First-principles data

| crystal | space group | functional | result |
|---|---|---|---|
| monoclinic Mg2P2Se6 | C2/m, No. 12 | r2SCAN+rVV10 | dE_g/dP -57.7 meV/GPa; computed slope of Eg versus the natural logarithm of volume 1.34 eV; computed aV (lowest direct gap) 1.26 eV; hydrostatic bulk modulus 23.3 GPa |
| tetragonal VCoRh2 | P4/mmm, No. 123 | r2SCAN | real part of the dielectric function at 633 nm -4.8; ε2 at 633 nm 50 |
| tetragonal Y2Pt4GaSn3 | P-4m2, No. 115 | r2SCAN | plasma frequency 4.68 eV; root-mean-square Fermi velocity 6.01 ×10⁵ m/s; figure of merit ρ0λ 14.1 ×10⁻¹⁶ Ω m²; ωp,min 3.41 eV; ωp,max 5.20 eV; product of resistivity and electron mean free path along the most favourable axis 11.5 ×10⁻¹⁶ Ω m² |
| orthorhombic Sc2ZrPd4Ge4 | Immm, No. 71 | r2SCAN | real part of the dielectric function at 633 nm 4.2; ε2 at 633 nm 18 |